Relaxed structures from a DFT study of Mo on Ta's site at the ⟨100⟩ edge dislocation in Ta (Im-3m)

They can include metastable forms and reference structures, such as a clean host or a free molecule. Learned potentials proposed many of the starting structures, and made any amorphous part.

The defect in the dipole's cell (MoTa407), relaxed in PBEsol with the first 198 atoms held:
408
Lattice="28.0768 0 0 0.112 27.8346 2.3206 0 0 9.2825" pbc="T T T"
Ta 1.74 1.215 2.318
Ta 12.309 1.242 2.318
Ta 5.327 1.472 2.318
Ta 8.729 1.502 2.318
Ta 17.715 3.101 2.318
Ta 21.093 3.052 2.319
Ta 24.468 3.122 2.318
Ta 14.313 3.249 2.318
Ta 27.883 3.274 2.318
Ta 3.347 3.497 2.319
Ta 10.697 3.538 2.317
Ta 7.019 3.828 2.317
Ta 16.106 5.436 2.319
Ta 19.435 5.353 2.319
Ta 22.764 5.365 2.319
Ta 26.097 5.458 2.318
Ta 1.37 5.593 2.318
Ta 12.763 5.572 2.317
Ta 4.778 5.749 2.321
Ta 9.258 5.774 2.313
Ta 17.836 7.697 2.318
Ta 21.106 7.659 2.319
Ta 24.381 7.711 2.319
Ta 14.589 7.81 2.318
Ta 27.636 7.831 2.318
Ta 2.739 8.019 2.319
Ta 11.427 8.005 2.315
Ta 5.71 8.284 2.317
Ta 8.484 8.375 2.315
Ta 0.963 10.323 2.319
Ta 13.211 10.316 2.317
Ta 4.005 10.595 2.318
Ta 10.188 10.617 2.316
Ta 7.082 10.804 2.316
Ta 5.515 13.109 2.318
Ta 8.672 13.114 2.316
Ta 3.933 15.4 2.317
Ta 10.266 15.406 2.318
Ta 7.101 15.495 2.317
Ta 5.497 17.825 2.317
Ta 8.721 17.83 2.318
Ta 7.118 20.176 2.318
Ta 5.461 22.47 2.318
Ta 8.789 22.482 2.318
Ta 3.756 24.713 2.319
Ta 10.51 24.734 2.319
Ta 7.131 24.783 2.318
Ta 1.984 26.882 2.318
Ta 12.273 26.921 2.318
Ta 5.442 27.041 2.318
Ta 8.841 27.06 2.318
Ta 14.161 1.058 4.639
Ta 28.016 1.079 4.639
Ta 3.553 1.359 4.638
Ta 10.469 1.425 4.638
Ta 7.043 1.525 4.638
Ta 19.401 3.06 4.639
Ta 22.783 3.075 4.639
Ta 16.023 3.164 4.639
Ta 26.164 3.188 4.639
Ta 1.551 3.376 4.639
Ta 12.562 3.352 4.638
Ta 5.207 3.688 4.639
Ta 8.789 3.801 4.638
Ta 21.1 5.344 4.639
Ta 17.769 5.387 4.64
Ta 24.431 5.407 4.639
Ta 14.436 5.5 4.639
Ta 27.765 5.52 4.638
Ta 11.097 5.629 4.637
Ta 3.053 5.663 4.64
Ta 6.778 5.936 4.645
Ta 16.206 7.748 4.639
Ta 19.47 7.666 4.639
Ta 22.744 7.674 4.64
Ta 26.014 7.767 4.639
Ta 1.161 7.909 4.639
Ta 12.992 7.902 4.637
Ta 4.266 8.111 4.638
Ta 9.918 8.076 4.635
Ta 7.119 8.6 4.637
Ta 2.487 10.444 4.639
Ta 11.692 10.442 4.636
Ta 5.509 10.768 4.638
Ta 8.679 10.779 4.637
Ta 3.943 13.016 4.638
Ta 10.246 13.026 4.637
Ta 7.096 13.143 4.637
Ta 5.514 15.464 4.637
Ta 8.687 15.472 4.638
Ta 7.109 17.841 4.638
Ta 5.48 20.161 4.638
Ta 8.754 20.169 4.639
Ta 7.124 22.491 4.639
Ta 5.441 24.76 4.639
Ta 8.823 24.775 4.639
Ta 3.726 26.98 4.638
Ta 10.546 27.007 4.639
Ta 7.143 27.07 4.639
Ta 1.74 1.215 6.959
Ta 12.309 1.242 6.959
Ta 5.327 1.472 6.959
Ta 8.729 1.501 6.959
Ta 17.715 3.101 6.96
Ta 21.093 3.052 6.96
Ta 24.468 3.122 6.959
Ta 14.313 3.249 6.96
Ta 27.883 3.274 6.959
Ta 3.347 3.497 6.96
Ta 10.697 3.538 6.958
Ta 7.019 3.828 6.959
Ta 16.106 5.436 6.96
Ta 19.435 5.353 6.96
Ta 22.764 5.365 6.96
Ta 26.097 5.458 6.959
Ta 1.37 5.593 6.959
Ta 12.763 5.572 6.958
Ta 4.778 5.749 6.962
Ta 9.258 5.774 6.954
Ta 17.836 7.697 6.96
Ta 21.106 7.659 6.961
Ta 24.381 7.711 6.96
Ta 14.589 7.81 6.959
Ta 27.636 7.831 6.959
Ta 2.739 8.019 6.96
Ta 11.427 8.005 6.956
Ta 5.71 8.284 6.958
Ta 8.484 8.375 6.956
Ta 0.963 10.323 6.96
Ta 13.211 10.316 6.958
Ta 4.005 10.595 6.959
Ta 10.188 10.617 6.957
Ta 7.082 10.804 6.958
Ta 5.515 13.109 6.959
Ta 8.672 13.114 6.957
Ta 3.933 15.4 6.958
Ta 10.266 15.406 6.959
Ta 7.101 15.495 6.958
Ta 5.497 17.825 6.958
Ta 8.721 17.83 6.959
Ta 7.118 20.176 6.959
Ta 5.461 22.47 6.96
Ta 8.789 22.482 6.959
Ta 3.756 24.713 6.96
Ta 10.51 24.734 6.96
Ta 7.131 24.783 6.959
Ta 1.984 26.882 6.959
Ta 12.273 26.921 6.959
Ta 5.442 27.041 6.959
Ta 8.841 27.06 6.96
Ta 14.162 1.058 9.28
Ta 28.016 1.079 9.28
Ta 3.553 1.359 9.279
Ta 10.469 1.425 9.279
Ta 7.043 1.525 9.279
Ta 19.401 3.06 9.28
Ta 22.783 3.075 9.28
Ta 16.023 3.164 9.28
Ta 26.164 3.188 9.28
Ta 1.551 3.376 9.28
Ta 12.562 3.352 9.279
Ta 5.206 3.688 9.28
Ta 8.789 3.801 9.279
Ta 21.1 5.343 9.28
Ta 17.769 5.387 9.281
Ta 24.431 5.407 9.279
Ta 14.436 5.5 9.28
Ta 27.765 5.52 9.279
Ta 11.097 5.629 9.277
Ta 3.053 5.663 9.281
Ta 6.778 5.936 9.285
Ta 16.206 7.748 9.28
Ta 19.47 7.666 9.28
Ta 22.744 7.674 9.281
Ta 26.014 7.767 9.28
Ta 1.161 7.909 9.28
Ta 12.992 7.902 9.277
Ta 4.266 8.111 9.279
Ta 9.918 8.076 9.276
Ta 7.119 8.6 9.277
Ta 2.487 10.444 9.28
Ta 11.692 10.442 9.277
Ta 5.509 10.768 9.279
Ta 8.679 10.779 9.277
Ta 3.943 13.016 9.279
Ta 10.246 13.026 9.278
Ta 7.096 13.143 9.278
Ta 5.514 15.464 9.278
Ta 8.687 15.472 9.279
Ta 7.109 17.841 9.278
Ta 5.48 20.161 9.279
Ta 8.754 20.169 9.28
Ta 7.125 22.491 9.279
Ta 5.441 24.76 9.28
Ta 8.823 24.775 9.28
Ta 3.726 26.98 9.279
Ta 10.546 27.007 9.279
Ta 7.143 27.07 9.279
Ta 19.385 0.772 2.319
Ta 22.78 0.79 2.32
Ta 15.955 0.911 2.319
Ta 26.238 0.953 2.319
Ta 19.504 10.008 2.319
Ta 22.726 10.012 2.32
Ta 16.317 10.119 2.318
Ta 25.92 10.128 2.32
Ta 21.123 12.346 2.32
Ta 17.959 12.434 2.319
Ta 24.29 12.438 2.319
Ta 14.854 12.639 2.319
Ta 27.401 12.641 2.32
Ta 2.403 12.881 2.318
Ta 11.788 12.89 2.317
Ta 19.552 14.73 2.319
Ta 22.71 14.732 2.318
Ta 16.441 14.948 2.319
Ta 25.816 14.955 2.318
Ta 0.819 15.192 2.319
Ta 13.375 15.198 2.32
Ta 21.143 17.029 2.327
Ta 18.038 17.226 2.32
Ta 24.215 17.245 2.313
Ta 15.014 17.519 2.321
Ta 27.263 17.509 2.321
Ta 2.304 17.706 2.319
Ta 11.908 17.716 2.321
Ta 19.742 19.459 2.286
Ta 22.507 19.547 2.262
Ta 16.794 19.833 2.327
Ta 25.492 19.813 2.327
Ta 0.593 20.002 2.322
Ta 13.633 20.024 2.321
Ta 3.844 20.123 2.318
Ta 10.388 20.137 2.319
Ta 18.958 22.058 2.329
Ta 23.458 22.071 2.315
Ta 26.858 22.241 2.319
Ta 15.454 22.264 2.323
Ta 2.128 22.377 2.32
Ta 12.116 22.399 2.319
Ta 21.215 23.99 2.311
Ta 17.525 24.295 2.316
Ta 24.878 24.334 2.315
Ta 0.342 24.561 2.32
Ta 13.909 24.588 2.32
Ta 19.5 26.321 2.317
Ta 22.896 26.356 2.316
Ta 15.918 26.592 2.318
Ta 26.483 26.618 2.319
Ta 17.682 0.824 4.641
Ta 21.08 0.761 4.642
Ta 24.496 0.854 4.64
Ta 17.903 10.048 4.639
Ta 21.115 9.995 4.641
Ta 24.329 10.057 4.641
Ta 14.751 10.209 4.638
Ta 27.493 10.218 4.64
Ta 19.538 12.366 4.641
Ta 22.708 12.373 4.641
Ta 16.399 12.524 4.639
Ta 25.853 12.529 4.64
Ta 0.865 12.76 4.639
Ta 13.316 12.759 4.639
Ta 21.128 14.7 4.641
Ta 17.983 14.818 4.642
Ta 24.278 14.825 4.64
Ta 14.914 15.08 4.64
Ta 27.352 15.075 4.639
Ta 2.366 15.307 4.638
Ta 11.83 15.314 4.639
Ta 19.548 17.073 4.642
Ta 22.712 17.078 4.64
Ta 16.541 17.403 4.642
Ta 25.726 17.398 4.639
Ta 0.728 17.616 4.639
Ta 13.476 17.627 4.64
Ta 3.895 17.777 4.637
Ta 10.321 17.788 4.639
Ta 21.11 19.26 4.642
Ta 23.93 19.726 4.641
Ta 18.328 19.77 4.643
Ta 15.234 19.935 4.642
Ta 27.062 19.922 4.639
Ta 2.212 20.067 4.639
Ta 12.017 20.085 4.639
Ta 21.45 21.908 4.632
Ta 17.124 22.207 4.642
Ta 25.173 22.163 4.638
Ta 0.46 22.314 4.64
Ta 13.786 22.335 4.639
Ta 3.794 22.427 4.639
Ta 10.454 22.448 4.638
Ta 19.439 24.03 4.641
Ta 23.022 24.143 4.639
Ta 15.661 24.486 4.64
Ta 26.669 24.456 4.639
Ta 2.061 24.647 4.639
Ta 12.2 24.671 4.639
Ta 21.183 26.305 4.64
Ta 17.76 26.403 4.64
Ta 24.669 26.472 4.64
Ta 0.206 26.755 4.638
Ta 14.063 26.777 4.639
Ta 19.383 0.77 6.96
Ta 22.783 0.791 6.961
Ta 15.955 0.91 6.96
Ta 26.238 0.953 6.96
Ta 19.504 10.008 6.961
Ta 22.726 10.012 6.962
Ta 16.317 10.119 6.959
Ta 25.92 10.128 6.961
Ta 21.122 12.346 6.963
Ta 17.96 12.434 6.962
Ta 24.29 12.438 6.963
Ta 14.853 12.639 6.959
Ta 27.401 12.641 6.959
Ta 2.403 12.881 6.958
Ta 11.788 12.89 6.958
Ta 19.552 14.73 6.965
Ta 22.709 14.732 6.962
Ta 16.441 14.948 6.962
Ta 25.816 14.955 6.962
Ta 0.819 15.193 6.959
Ta 13.375 15.198 6.96
Ta 21.142 17.028 6.957
Ta 18.038 17.227 6.964
Ta 24.214 17.245 6.967
Ta 15.013 17.519 6.961
Ta 27.263 17.509 6.957
Ta 2.304 17.706 6.957
Ta 11.907 17.716 6.959
Ta 19.742 19.459 7.001
Ta 22.507 19.546 7.021
Ta 16.794 19.834 6.959
Ta 25.493 19.813 6.952
Ta 0.593 20.001 6.957
Ta 13.633 20.024 6.959
Ta 3.844 20.124 6.959
Ta 10.387 20.137 6.959
Ta 18.959 22.058 6.96
Ta 23.457 22.07 6.958
Ta 26.858 22.241 6.959
Ta 15.454 22.264 6.959
Ta 2.128 22.377 6.959
Ta 12.116 22.399 6.958
Ta 21.216 23.99 6.969
Ta 17.526 24.295 6.965
Ta 24.877 24.334 6.963
Ta 0.342 24.561 6.958
Ta 13.909 24.588 6.958
Ta 19.5 26.321 6.962
Ta 22.896 26.356 6.963
Ta 15.918 26.592 6.961
Ta 26.483 26.618 6.96
Ta 17.682 0.824 9.279
Ta 21.081 0.76 9.279
Ta 24.496 0.854 9.281
Ta 17.903 10.048 9.28
Ta 21.114 9.996 9.282
Ta 24.329 10.057 9.282
Ta 14.751 10.209 9.28
Ta 27.494 10.217 9.281
Ta 19.537 12.369 9.282
Ta 22.71 12.376 9.283
Ta 16.397 12.523 9.28
Ta 25.856 12.528 9.281
Ta 0.866 12.76 9.28
Ta 13.316 12.759 9.28
Ta 21.129 14.707 9.282
Ta 17.985 14.823 9.283
Ta 24.274 14.831 9.281
Ta 14.913 15.078 9.281
Ta 27.355 15.074 9.281
Ta 2.367 15.307 9.279
Ta 11.83 15.314 9.281
Ta 19.556 17.1 9.284
Ta 22.697 17.105 9.281
Ta 16.528 17.394 9.284
Ta 25.748 17.384 9.28
Ta 0.734 17.616 9.28
Ta 13.472 17.626 9.281
Ta 3.894 17.778 9.278
Ta 10.322 17.788 9.28
Mo 21.081 19.205 9.284
Ta 24.01 19.712 9.281
Ta 18.276 19.774 9.285
Ta 15.223 19.932 9.283
Ta 27.073 19.927 9.28
Ta 2.21 20.068 9.28
Ta 12.017 20.086 9.28
Ta 21.515 21.794 9.275
Ta 17.113 22.215 9.283
Ta 25.175 22.169 9.279
Ta 0.464 22.317 9.281
Ta 13.782 22.335 9.281
Ta 3.793 22.427 9.28
Ta 10.455 22.448 9.279
Ta 19.461 23.994 9.281
Ta 23.014 24.132 9.28
Ta 15.651 24.487 9.281
Ta 26.675 24.458 9.28
Ta 2.06 24.648 9.28
Ta 12.201 24.671 9.28
Ta 21.182 26.294 9.281
Ta 17.765 26.394 9.281
Ta 24.671 26.472 9.281
Ta 0.207 26.758 9.28
Ta 14.06 26.78 9.28

The defect in the dipole's cell (MoTa407), relaxed in PBEsol with the first 200 atoms held:
408
Lattice="28.0768 0 0 0.112 27.8346 2.3206 0 0 9.2825" pbc="T T T"
Ta 26.24 0.953 2.319
Ta 1.74 1.215 2.318
Ta 12.309 1.242 2.318
Ta 5.327 1.472 2.318
Ta 8.729 1.502 2.318
Ta 17.715 3.101 2.318
Ta 21.093 3.052 2.319
Ta 24.468 3.122 2.318
Ta 14.313 3.249 2.318
Ta 27.883 3.274 2.318
Ta 3.347 3.497 2.319
Ta 10.697 3.538 2.317
Ta 7.019 3.828 2.317
Ta 16.106 5.436 2.319
Ta 19.435 5.353 2.319
Ta 22.764 5.365 2.319
Ta 26.097 5.458 2.318
Ta 1.37 5.593 2.318
Ta 12.763 5.572 2.317
Ta 4.778 5.749 2.321
Ta 9.258 5.774 2.313
Ta 17.836 7.697 2.318
Ta 21.106 7.659 2.319
Ta 24.381 7.711 2.319
Ta 14.589 7.81 2.318
Ta 27.636 7.831 2.318
Ta 2.739 8.019 2.319
Ta 11.427 8.005 2.315
Ta 5.71 8.284 2.317
Ta 8.484 8.375 2.315
Ta 0.963 10.323 2.319
Ta 4.005 10.595 2.318
Ta 10.188 10.617 2.316
Ta 7.082 10.804 2.316
Ta 2.404 12.882 2.318
Ta 5.515 13.109 2.318
Ta 8.672 13.114 2.316
Ta 3.933 15.4 2.317
Ta 7.101 15.495 2.317
Ta 5.497 17.825 2.317
Ta 3.844 20.124 2.318
Ta 7.118 20.176 2.318
Ta 5.461 22.47 2.318
Ta 8.789 22.482 2.318
Ta 3.756 24.713 2.319
Ta 7.131 24.783 2.318
Ta 1.984 26.882 2.318
Ta 5.442 27.041 2.318
Ta 8.841 27.06 2.318
Ta 28.016 1.079 4.639
Ta 3.553 1.359 4.638
Ta 10.469 1.425 4.638
Ta 7.043 1.525 4.638
Ta 19.401 3.06 4.639
Ta 22.783 3.075 4.639
Ta 16.023 3.164 4.639
Ta 26.164 3.188 4.639
Ta 1.551 3.376 4.639
Ta 12.562 3.352 4.638
Ta 5.207 3.688 4.639
Ta 8.789 3.801 4.638
Ta 21.1 5.344 4.639
Ta 17.769 5.387 4.64
Ta 24.431 5.407 4.639
Ta 14.436 5.5 4.639
Ta 27.765 5.52 4.638
Ta 11.097 5.629 4.637
Ta 3.053 5.663 4.64
Ta 6.778 5.936 4.645
Ta 16.206 7.748 4.639
Ta 19.47 7.666 4.639
Ta 22.744 7.674 4.64
Ta 26.014 7.767 4.639
Ta 1.161 7.909 4.639
Ta 12.992 7.902 4.637
Ta 4.266 8.111 4.638
Ta 9.918 8.076 4.635
Ta 7.119 8.6 4.637
Ta 27.495 10.216 4.64
Ta 2.487 10.444 4.639
Ta 11.692 10.442 4.636
Ta 5.509 10.768 4.638
Ta 8.679 10.779 4.637
Ta 3.943 13.016 4.638
Ta 10.246 13.026 4.637
Ta 7.096 13.143 4.637
Ta 2.367 15.309 4.639
Ta 5.514 15.464 4.637
Ta 8.687 15.472 4.638
Ta 3.894 17.779 4.637
Ta 7.109 17.841 4.638
Ta 5.48 20.161 4.638
Ta 3.793 22.427 4.64
Ta 7.124 22.491 4.639
Ta 2.06 24.647 4.64
Ta 5.441 24.76 4.639
Ta 8.823 24.775 4.639
Ta 3.726 26.98 4.638
Ta 10.546 27.007 4.639
Ta 7.143 27.07 4.639
Ta 26.24 0.953 6.96
Ta 1.74 1.215 6.959
Ta 12.309 1.242 6.959
Ta 5.327 1.472 6.959
Ta 8.729 1.501 6.959
Ta 17.715 3.101 6.96
Ta 21.093 3.052 6.96
Ta 24.468 3.122 6.959
Ta 14.313 3.249 6.96
Ta 27.883 3.274 6.959
Ta 3.347 3.497 6.96
Ta 10.697 3.538 6.958
Ta 7.019 3.828 6.959
Ta 16.106 5.436 6.96
Ta 19.435 5.353 6.96
Ta 22.764 5.365 6.96
Ta 26.097 5.458 6.959
Ta 1.37 5.593 6.959
Ta 12.763 5.572 6.958
Ta 4.778 5.749 6.962
Ta 9.258 5.774 6.954
Ta 17.836 7.697 6.96
Ta 21.106 7.659 6.961
Ta 24.381 7.711 6.96
Ta 14.589 7.81 6.959
Ta 27.636 7.831 6.959
Ta 2.739 8.019 6.96
Ta 11.427 8.005 6.956
Ta 5.71 8.284 6.958
Ta 8.484 8.375 6.956
Ta 0.963 10.323 6.96
Ta 4.005 10.595 6.959
Ta 10.188 10.617 6.957
Ta 7.082 10.804 6.958
Ta 2.404 12.882 6.959
Ta 5.515 13.109 6.959
Ta 8.672 13.114 6.957
Ta 3.933 15.4 6.958
Ta 7.101 15.495 6.958
Ta 5.497 17.825 6.958
Ta 3.844 20.124 6.959
Ta 7.118 20.176 6.959
Ta 5.461 22.47 6.96
Ta 8.789 22.482 6.959
Ta 3.756 24.713 6.96
Ta 7.131 24.783 6.959
Ta 1.984 26.882 6.959
Ta 5.442 27.041 6.959
Ta 8.841 27.06 6.96
Ta 28.016 1.079 9.28
Ta 3.553 1.359 9.279
Ta 10.469 1.425 9.279
Ta 7.043 1.525 9.279
Ta 19.401 3.06 9.28
Ta 22.783 3.075 9.28
Ta 16.023 3.164 9.28
Ta 26.164 3.188 9.28
Ta 1.551 3.376 9.28
Ta 12.562 3.352 9.279
Ta 5.206 3.688 9.28
Ta 8.789 3.801 9.279
Ta 21.1 5.343 9.28
Ta 17.769 5.387 9.281
Ta 24.431 5.407 9.279
Ta 14.436 5.5 9.28
Ta 27.765 5.52 9.279
Ta 11.097 5.629 9.277
Ta 3.053 5.663 9.281
Ta 6.778 5.936 9.285
Ta 16.206 7.748 9.28
Ta 19.47 7.666 9.28
Ta 22.744 7.674 9.281
Ta 26.014 7.767 9.28
Ta 1.161 7.909 9.28
Ta 12.992 7.902 9.277
Ta 4.266 8.111 9.279
Ta 9.918 8.076 9.276
Ta 7.119 8.6 9.277
Ta 27.495 10.216 9.28
Ta 2.487 10.444 9.28
Ta 11.692 10.442 9.277
Ta 5.509 10.768 9.279
Ta 8.679 10.779 9.277
Ta 3.943 13.016 9.279
Ta 10.246 13.026 9.278
Ta 7.096 13.143 9.278
Ta 2.367 15.309 9.279
Ta 5.514 15.464 9.278
Ta 8.687 15.472 9.279
Ta 3.894 17.779 9.278
Ta 7.109 17.841 9.278
Ta 5.48 20.161 9.279
Ta 3.793 22.427 9.28
Ta 7.125 22.491 9.279
Ta 2.06 24.647 9.28
Ta 5.441 24.76 9.28
Ta 8.823 24.775 9.28
Ta 3.726 26.98 9.279
Ta 10.546 27.007 9.279
Ta 7.143 27.07 9.279
Ta 19.383 0.772 2.318
Ta 22.779 0.792 2.318
Ta 15.952 0.912 2.319
Ta 19.506 10.007 2.319
Ta 22.728 10.013 2.32
Ta 16.317 10.116 2.318
Ta 25.92 10.13 2.32
Ta 13.211 10.315 2.317
Ta 21.125 12.346 2.32
Ta 17.96 12.429 2.319
Ta 24.291 12.443 2.32
Ta 14.85 12.633 2.318
Ta 27.401 12.644 2.319
Ta 11.786 12.889 2.317
Ta 19.553 14.729 2.32
Ta 22.707 14.744 2.319
Ta 16.437 14.942 2.32
Ta 25.814 14.962 2.319
Ta 0.817 15.194 2.318
Ta 13.369 15.195 2.319
Ta 10.263 15.405 2.318
Ta 21.141 17.058 2.319
Ta 18.038 17.228 2.32
Ta 24.211 17.26 2.318
Ta 14.987 17.505 2.32
Ta 27.255 17.513 2.318
Ta 2.301 17.707 2.317
Ta 11.897 17.717 2.319
Ta 8.72 17.831 2.318
Mo 19.715 19.347 2.32
Ta 22.505 19.597 2.319
Ta 16.73 19.814 2.322
Ta 25.481 19.822 2.319
Ta 0.587 20 2.319
Ta 13.621 20.027 2.319
Ta 10.388 20.141 2.318
Ta 19.022 21.922 2.325
Ta 23.467 22.105 2.317
Ta 26.859 22.241 2.319
Ta 15.46 22.263 2.32
Ta 2.128 22.374 2.319
Ta 12.116 22.404 2.318
Ta 21.194 23.981 2.319
Ta 17.573 24.25 2.319
Ta 24.898 24.349 2.318
Ta 0.345 24.56 2.319
Ta 13.915 24.587 2.318
Ta 10.512 24.735 2.318
Ta 19.492 26.318 2.319
Ta 22.89 26.356 2.319
Ta 15.936 26.573 2.319
Ta 26.492 26.626 2.319
Ta 12.276 26.923 2.318
Ta 17.679 0.824 4.639
Ta 21.08 0.763 4.639
Ta 24.494 0.854 4.64
Ta 14.165 1.055 4.639
Ta 17.904 10.045 4.638
Ta 21.117 9.996 4.64
Ta 24.33 10.06 4.641
Ta 14.75 10.206 4.638
Ta 19.539 12.364 4.64
Ta 22.711 12.379 4.641
Ta 16.396 12.516 4.638
Ta 25.855 12.532 4.64
Ta 0.865 12.761 4.639
Ta 13.314 12.756 4.639
Ta 21.129 14.7 4.638
Ta 17.977 14.802 4.64
Ta 24.275 14.832 4.639
Ta 14.907 15.072 4.638
Ta 27.352 15.077 4.64
Ta 11.826 15.313 4.64
Ta 19.542 17.049 4.646
Ta 22.703 17.094 4.639
Ta 16.523 17.38 4.635
Ta 25.727 17.397 4.639
Ta 0.725 17.617 4.639
Ta 13.464 17.624 4.642
Ta 10.318 17.789 4.641
Ta 21.069 19.269 4.61
Ta 18.285 19.719 4.584
Ta 23.945 19.731 4.644
Ta 15.221 19.925 4.648
Ta 27.059 19.925 4.64
Ta 2.21 20.065 4.639
Ta 12.015 20.09 4.641
Ta 8.754 20.171 4.639
Ta 17.139 22.183 4.629
Ta 25.179 22.173 4.642
Ta 0.462 22.312 4.64
Ta 13.792 22.337 4.64
Ta 10.456 22.452 4.639
Ta 19.434 24.013 4.63
Ta 23.037 24.166 4.635
Ta 15.683 24.471 4.634
Ta 26.682 24.462 4.639
Ta 12.206 24.672 4.64
Ta 21.174 26.304 4.641
Ta 17.76 26.4 4.636
Ta 24.677 26.483 4.639
Ta 0.211 26.758 4.638
Ta 14.074 26.77 4.638
Ta 21.523 21.922 4.678
Ta 19.383 0.772 6.961
Ta 22.779 0.792 6.961
Ta 15.952 0.912 6.96
Ta 19.505 10.006 6.96
Ta 22.728 10.013 6.961
Ta 16.318 10.116 6.959
Ta 25.92 10.13 6.961
Ta 13.211 10.315 6.958
Ta 21.124 12.344 6.962
Ta 17.96 12.425 6.96
Ta 24.289 12.443 6.961
Ta 14.852 12.633 6.959
Ta 27.402 12.644 6.96
Ta 11.786 12.889 6.958
Ta 19.553 14.722 6.962
Ta 22.706 14.741 6.96
Ta 16.434 14.937 6.961
Ta 25.812 14.961 6.96
Ta 0.818 15.194 6.959
Ta 13.372 15.195 6.96
Ta 10.265 15.405 6.959
Ta 21.141 17.043 6.961
Ta 18.025 17.203 6.961
Ta 24.201 17.262 6.96
Ta 15.012 17.519 6.961
Ta 27.253 17.512 6.96
Ta 2.302 17.706 6.958
Ta 11.906 17.716 6.96
Ta 8.719 17.829 6.959
Ta 19.703 19.435 6.962
Ta 22.471 19.586 6.961
Ta 16.81 19.826 6.963
Ta 25.478 19.82 6.96
Ta 0.589 20 6.96
Ta 13.636 20.024 6.96
Ta 10.388 20.14 6.959
Ta 18.982 22.042 6.965
Ta 23.476 22.095 6.958
Ta 26.86 22.241 6.96
Ta 15.471 22.256 6.961
Ta 2.128 22.375 6.96
Ta 12.123 22.401 6.959
Ta 21.201 24.003 6.961
Ta 17.54 24.276 6.96
Ta 24.898 24.352 6.959
Ta 0.346 24.561 6.96
Ta 13.925 24.581 6.959
Ta 10.512 24.735 6.96
Ta 19.49 26.328 6.96
Ta 22.895 26.36 6.96
Ta 15.928 26.582 6.96
Ta 26.492 26.625 6.96
Ta 12.28 26.919 6.959
Ta 21.524 21.921 9.237
Ta 17.677 0.826 9.281
Ta 21.081 0.762 9.281
Ta 24.494 0.854 9.281
Ta 14.169 1.052 9.281
Ta 17.904 10.046 9.281
Ta 21.117 9.996 9.282
Ta 24.33 10.06 9.282
Ta 14.75 10.206 9.28
Ta 19.539 12.365 9.282
Ta 22.711 12.378 9.283
Ta 16.396 12.516 9.281
Ta 25.855 12.532 9.28
Ta 0.865 12.761 9.28
Ta 13.314 12.756 9.279
Ta 21.129 14.7 9.283
Ta 17.977 14.802 9.282
Ta 24.275 14.832 9.281
Ta 14.907 15.072 9.282
Ta 27.352 15.077 9.279
Ta 11.826 15.313 9.28
Ta 19.542 17.049 9.276
Ta 22.702 17.093 9.281
Ta 16.522 17.381 9.288
Ta 25.727 17.397 9.279
Ta 0.725 17.617 9.279
Ta 13.464 17.624 9.278
Ta 10.318 17.789 9.278
Ta 21.069 19.269 9.311
Ta 18.285 19.72 9.34
Ta 23.945 19.73 9.276
Ta 15.221 19.925 9.276
Ta 27.059 19.925 9.279
Ta 2.21 20.066 9.28
Ta 12.014 20.089 9.277
Ta 8.754 20.17 9.279
Ta 17.139 22.183 9.295
Ta 25.178 22.172 9.277
Ta 0.462 22.313 9.28
Ta 13.791 22.337 9.279
Ta 10.456 22.452 9.278
Ta 19.434 24.013 9.292
Ta 23.037 24.166 9.285
Ta 15.682 24.472 9.286
Ta 26.682 24.462 9.28
Ta 12.206 24.672 9.279
Ta 21.174 26.304 9.279
Ta 17.76 26.4 9.284
Ta 24.677 26.483 9.281
Ta 0.211 26.758 9.28
Ta 14.074 26.77 9.281
